Computed values

We ran RPBE//rev-vdW-DF2 on CH3CH(CH3)OH* dissociation to CH3CH(CH3)O* + H* on Cl/Ir(111) with 7.8 Cl atoms/nm² (surface cell area 1.03 nm²) (remark: the layer rearranges into a higher form than its reference, and a lower one may exist; the barrier may be too high, as the path starts above the reactants' lowest state; the search may have missed a lower arrangement of the layer; the reactant is unbound in this method, so this means little) and found that its forward barrier E_a,fwd, referenced to the adsorbed reactant is 1.50 eV.
When the reaction Ru(MeCp)2* → Ru(MeCp)* + (MeCp)* on Ru(0001) precovered with 7.5 CO per nm² (surface cell area 1.59 nm²) is calculated with optB88-vdW//rev-vdW-DF2 (remark: the same calculation in rev-vdW-DF2 missed its lab check on clean surfaces' barriers), the forward barrier E_a,fwd, referenced to the adsorbed reactant is 1.35 eV.
When RhCl(CO)* → RhCl* + CO* on Rh(100) is calculated with rev-vdW-DF2 (remark: this method missed its lab check), the forward barrier E_a,fwd, referenced to the adsorbed reactant is 0.39 eV.